First-principles data

When amorphous As31Ge31S38 is calculated with r2SCAN (remark: a learned potential made the glass), the static relative permittivity is 12.2.

We ran r2SCAN on amorphous Al71La15Ba14 oxynitride with 32% N (remark: a learned potential made the glass) and found that its static relative permittivity is 12.3.

We ran r2SCAN on amorphous 60In2O3-20.8ZnO-19.2GeO2 (mol%) (remark: a learned potential made the glass) and found that its static relative permittivity is 14.7.

We ran r2SCAN on amorphous In80Si20 oxide (remark: a learned potential made the glass) and found that its static relative permittivity is 14.6.